DFT results

Crystal & Space group & Functional & Remark & Result \\
\hline
nickel monosilicide (NiSi) & Pnma & RPBE + defect scattering theory & not checked against measurements; this defect holds the excess only below a site fraction of about 5e-08 at 400 °C & dilute-limit residual resistivity increase per at.% of excess Ni, off-stoichiometry accommodated by vacancies on the Si sublattice 25.6 μΩ-cm \\
Al$_{3}$Ni$_{2}$ & P$\bar{3}$m1 & PBEsol + defect scattering theory & not checked against measurements & specific residual resistivity of excess Ni present as Ni_i, per at.% at low concentration 13.5 μΩ-cm; residual resistivity per at.% excess Al in the dilute limit, with Al_Ni antisite defects 6.49 μΩ-cm \\